Computed values

Calculations on C₁₀H₄Cl₂N₄Te₄ (P2₁/c, #14) with r2SCAN+D3(BJ) yield a formation energy from the elements of 0.16 eV/atom.
Calculations on Co2Al2Si (P-3m1) with mBEEF yield a formation energy from the elements of -0.52 eV/atom.
With r²SCAN, we obtain for Bi₃Se₂S₂ (C2/m, #12) a formation energy from the elements of -0.28 eV/atom.
With r²SCAN, we obtain for Mn₃Al₂Ge (Cmmm, #65) a formation energy from the elements of -0.23 eV/atom.
With rVV10, we obtain for C₂H₆IAs (Pbca, #61) a formation energy from the elements of -0.22 eV/atom.
Calculations on HfTi₂W₂N₅ (R3m, #160) with r2SCAN+SOC (remark: doubtful: it includes the strain energy of another functional's geometry) yield a formation energy from the elements of -1.09 eV/atom.
With PET-OMat-S (machine-learned potential), we obtain for Ta3W2 (C2/m) a formation energy from the elements of -0.07 eV/atom.
With GGA-PBEsol, we obtain for Nb₄Ni₃Ir₅ (Pm, #6) a formation energy from the elements of -0.34 eV/atom.
Calculations on TlBr₂I (P6₃/mmc, #194) with GGA-PBEsol yield a formation energy from the elements of -0.59 eV/atom.
Calculations on ZrPd2In (Fm-3m) with r²SCAN yield a formation energy from the elements of -0.77 eV/atom.
With MACE-MPA-0 (machine-learned potential), we obtain for AuInO₂ (R3̄m, #166) a formation energy from the elements of -1.11 eV/atom.
With HSE06, we obtain for Nb₂V₂C₃ (C2/m, #12) a formation energy from the elements of -0.73 eV/atom.
With SOGGA, we obtain for LaLu2Co2B2O3 (I4/mmm) a formation energy from the elements of -1.82 eV/atom.
With rev-vdW-DF2, we obtain for TiMo2NbTe8 (Pmm2) a formation energy from the elements of -0.36 eV/atom.
With rVV10, we obtain for tantalum(IV) telluride (Pa3̄, #205) a formation energy from the elements of 0.12 eV/atom.
With MS1, we obtain for Cr6InP (Pm-3) a formation energy from the elements of 0.27 eV/atom.